hexagonal SrNiO3 (P63mc), (11-20) biaxial strain, ε = -2.25% by HSE → length of lattice vector a 5.327 angstrom, c-axis length 4.670 angstrom, D_calc 5.534 g/cc, ⟨d_NN⟩ 2.003 angstrom, d_min(O–first shell) 1.838 angstrom, longest center-to-vertex distance in the O coordination polyhedron 1.847 angstrom
triclinic C9H5N (P-1), (001) biaxial strain, ε = +0.75% by r2SCAN+D3(BJ) → length of lattice vector a 3.790 angstrom, b-axis length 8.842 angstrom, c-axis length 10.15 angstrom, D_calc 1.287 g/cc, ⟨d_NN⟩ 1.148 angstrom, d_min(H–first shell) 1.081 angstrom
tetragonal CO2 (P42/mnm), at 4 GPa by r2SCAN+rVV10 → length of lattice vector a 3.867 angstrom, c-axis length 4.423 angstrom, D_calc 2.210 g/cc, ⟨d_NN⟩ 1.165 angstrom, shortest C nearest-neighbor distance 1.165 angstrom; vs observed: CO2 (solid, Pa-3) at ambient pressure: density 1.56 g/cm³ (solid)
monoclinic HfAl2F8 (C2/m), (010) biaxial strain, ε = +1% by HSE → length of lattice vector a 8.499 angstrom, b-axis length 6.818 angstrom, c-axis length 5.227 angstrom, D_calc 4.215 g/cc, ⟨d_NN⟩ 1.925 angstrom, d_min(Hf–first shell) 2.001 angstrom